beta-gallium(III) oxide [C2/m], point defect Sb_Ga, neutral defect on the octahedrally coordinated Ga site by PBEsol -> Sb–O distance (5th to 6th nearest O atoms) 2.31 Å, Sb–O stretching force constant for the 5th to 6th nearest O atoms 2.0 eV/Å²
indium gallium zinc oxide (ZnInGaO₄) [R3m], point defect Sb_Zn, ordered model, q = +1 by r2SCAN -> Sb–O distance (5th nearest O atom) 2.38 Å, k_stretch(Sb–O) for the 5th nearest O -0.8 eV/Å²
rutile germania [P4₂/mnm], point defect Sb_Ge, defect charge of +1 by PBEsol -> antimony–oxygen distance for the 4 closest oxygen neighbors 1.97 Å, Sb–O stretching force constant for the 4 nearest O neighbors 13.9 eV/Å², Sb–O distance (5th to 6th nearest O atoms) 1.97 Å, Sb–O stretching force constant for the 5th to 6th nearest O atoms 12.0 eV/Å²
monoclinic zirconium dioxide, point defect Sb_Zr, defect charge of +1 by HSE06 -> Sb–O distance (5th nearest O atom) 2.03 Å, k_stretch(Sb–O) for the 5th nearest O 8.4 eV/Å², Sb–O distance (6th nearest O atom) 2.08 Å, k_stretch(Sb–O) for the 6th nearest O 2.9 eV/Å², Sb–O distance (7th nearest O atom) 2.62 Å, k_stretch(Sb–O) for the 7th nearest O -3.8 eV/Å²
rutile SnO2 [P42/mnm], Sb on Sn's site, charge +1 by r2SCAN -> antimony–oxygen distance for the 6 closest oxygen neighbors 2.00 Å, Sb–O stretching force constant for the 6 nearest O neighbors 9.9 eV/Å²